Within r²SCAN, Au (Fm-3m) (under (111)[1-10] shear, all other stress components relaxed) is found to have a relative volume change at 1.4% shear strain of 0.0 %, a relative volume change at 3.5% shear strain of 0.0 %, a relative volume change at 5.2% shear strain of 0.1 %, a relative volume change at 6.1% shear strain of 0.1 %, a relative volume change at 7% shear strain of 0.1 % and a relative volume change at 8.3% shear strain of 0.2 %.
a lone H atom on free-standing graphene with a 90°-rotated C-C bond (Stone-Wales defect) was studied in rev-vdW-DF2 on r2SCAN+rVV10 geometries (remark: r2SCAN+rVV10 missed the one such barrier measured; bonds of the sheet break open; the atom probably desorbs more easily than it passes; partly strain, at r2SCAN+rVV10's lattice constant), where its through-sheet diffusion barrier measured from the landing position equals 3.08 eV.